With rev-vdW-DF2, we obtain for an ordered monolayer of the thiol C2H6S (R-SH → RS* + ½ H2, R = ethyl) on adsorbate-free Ta(110) surface (4.35 molecules per nm², 1 per cell) an average number of bonds to the surface of 4 per molecule and a mean S_ads–Ta_surf bond length of 2.59 angstrom.
With rev-vdW-DF2, we obtain for an ordered monolayer of the phosphonic acid C6H7O3P (R-PO(OH)2 → RPO3H* + ½ H2, R = phenyl) on adsorbate-free Au(111) surface (4.58 molecules per nm², 2 per cell) (remark: without the herringbone reconstruction) an average number of bonds to the surface of 2 per molecule and a mean O_ads–Au_surf bond length of 2.27 angstrom.
With rev-vdW-DF2, we obtain for an ordered monolayer of the thiol C6HF5S (R-SH → RS* + H*, R = pentafluorophenyl, H* on a surface anion) on bare monoclinic HfO2(-111) (3.44 molecules per nm², 3 per cell) an average number of bonds to the surface of 2.33 per molecule, a mean F_ads–Hf_surf bond length of 2.50 angstrom and a mean S_ads–Hf_surf bond length of 2.91 angstrom.
With rev-vdW-DF2, we obtain for an ordered monolayer of the alkene C8H3F5 (Si-H* + R-CH=CH2 → Si-CH2CH2R*, R = pentafluorophenyl) on Si(100)-(2×1):H with one H per dimer Si (3.38 molecules per nm², 2 per cell) an average number of bonds to the surface of 1 per molecule and a mean C_ads–Si_surf bond length of 1.91 angstrom.
With rev-vdW-DF2, we obtain for an ordered monolayer of the thiol C6H6S (R-SH → RS* + ½ H2, R = phenyl) on adsorbate-free Ru(0001) surface (3.17 molecules per nm², 1 per cell) an average number of bonds to the surface of 8 per molecule, a mean C_ads–Ru_surf bond length of 2.44 angstrom and a mean S_ads–Ru_surf bond length of 2.50 angstrom.
With rev-vdW-DF2, we obtain for an ordered monolayer of the thiol C2H6S (R-SH → RS* + H*, R = ethyl, H* on a surface anion) on bare monoclinic WO3(001) substrate (1.84 molecules per nm², 1 per cell) (remark: protons moved, so the layer isn't quite the equation's product) an average number of bonds to the surface of 1 per molecule and a S(molecule)–W(surface) bond length of 2.80 angstrom.
With rev-vdW-DF2, we obtain for an ordered monolayer of the silanetriol C12H12O3Si (O-H* + R-Si(OH)3 → O-Si(OH)2R* + H2O, R = biphenyl-4-yl) on silanol-terminated (101) alpha-cristobalite SiO2 with 4.9 Q³ Si-OH sites per nm² (2.45 molecules per nm², 1 per cell) (remark: the silanes aren't cross-linked) an average number of bonds to the surface of 1 per molecule and a Si(molecule)–O(surface) bond length of 1.62 angstrom.
With rev-vdW-DF2, we obtain for an ordered monolayer of the thiol C12H10S (R-SH → RS* + ½ H2, R = biphenyl-4-yl) on adsorbate-free TiN(100) (4.48 molecules per nm², 2 per cell) an average number of bonds to the surface of 2 per molecule and a mean S_ads–Ti_surf bond length of 2.61 angstrom.
With rev-vdW-DF2, we obtain for an ordered monolayer of the phosphonic acid C7H9O3P (R-PO(OH)2 → RPO3H* + H*, R = benzyl, H* on a surface anion) on adsorbate-free Cu2O(111) (4.84 molecules per nm², 3 per cell) (remark: a non-stoichiometric surface may be more stable; not every molecule is bonded to the surface; protons moved, so the layer isn't quite the equation's product; includes a rearrangement of the surface) an average number of bonds to the surface of 0.67 per molecule and a mean O_ads–Cu_surf bond length of 1.88 angstrom.
Calculations on an ordered monolayer of the carboxylic acid C3H6O2 (R-COOH → RCOO* + H*, R = ethyl, H* on a surface anion) on pristine anatase TiO2(101) (3.45 molecules per nm², 2 per cell) with rev-vdW-DF2 yield an average number of bonds to the surface of 1.5 per molecule and a mean O_ads–Ti_surf bond length of 2.03 angstrom.
With rev-vdW-DF2, we obtain for an ordered monolayer of the thiol C2H6S (R-SH → RS* + ½ H2, R = ethyl) on adsorbate-free Co(0001) surface (5.44 molecules per nm², 2 per cell) an average number of bonds to the surface of 3 per molecule and a mean S_ads–Co_surf bond length of 2.31 angstrom.
With rev-vdW-DF2, we obtain for an ordered monolayer of the amine C6H7N (R-NH2 → RNH2*, R = phenyl) on bare Cu(111) (4.55 molecules per nm², 2 per cell) (remark: not every molecule is bonded to the surface) an average number of bonds to the surface of 0.5 per molecule and a N(molecule)–Cu(surface) bond length of 2.18 angstrom.